r²SCAN gives the (110) face of PtNi4 (space group I4/m) (4.0 Å film) a surface energy of 2.50 J/m². RS-DDH predicts that Sn substituting for Sc (site 2 of 4) in Sr3Sc4O9 (space group R3) (1 in 8) has a calculated widest gap near the Fermi level of 2.395 eV, a calculated gap between filled and empty levels of 1.259 eV, a net spin moment of the cell of 1 μB and a largest spin moment on one atom of 0.190 μB. r²SCAN predicts that Cu2RuPtZn (space group C2) has a density of states within about 0.4 eV of the Fermi level of 0.826 states/eV per atom and an energy of mixing from Cu3PtZn and Ru3PtZn in the C2/c structure of 134.5 meV/atom. PET-OMAD-S (machine-learned potential) predicts that In2PSb (space group I-42d) has a shear modulus (Hill average) of 24.26 GPa, a Young's modulus (Hill average) of 63.18 GPa, an elastic constant C11 of 73.95 GPa, an elastic constant C12 of 42.30 GPa, an elastic constant C13 of 43.36 GPa and an elastic constant C33 of 73.47 GPa. SG4 gives RhSn4 (space group I41/acd) a calculated band gap of 0.00 eV. r²SCAN gives Mo3WO6 (space group R3) a density of 8.936 g/cm³, a mean distance to the nearest neighbour of 2.054 Å, a lattice constant a of 4.644 Å, a lattice constant c of 16.94 Å, a mean distance from Mo to its 6 nearest neighbours of 2.099 Å and a mean distance from W to its 6 nearest neighbours of 2.083 Å. GGA-PBEsol predicts that the (100) face of CoCrAs2 (space group Pmn21) (6.9 Å film) has a net moment of 0.57 μB per atom. OFR2 predicts that the (010) face of ZnGePAs (space group Cc) (15.7 Å film) has an ionization potential of 5.11 eV. GGA-PBEsol gives SmRhSi3 (space group I4mm) a lattice constant a of 4.161 Å and a lattice constant c of 9.804 Å. TASK predicts that NaY2AgSe4 (space group P2/m) has a calculated widest gap near the Fermi level of 2.622 eV and a calculated gap between filled and empty levels of 2.622 eV. r²SCAN predicts that a neutral vacancy on the Sc sublattice (next to 1 Cu, 4 Ir, 3 Mg and 6 Sc) in MgSc4Ir2Cu (space group R-3m) (32-atom cell) has a density of states within about 0.4 eV of the Fermi level of 0.636 states/eV per atom. PET-MAD-S 1.6 (machine-learned potential) predicts that Mo2Rh2Pt5 (space group C2/m) has a lowest optical phonon at the zone centre (negative if imaginary) of 85.62 cm⁻¹.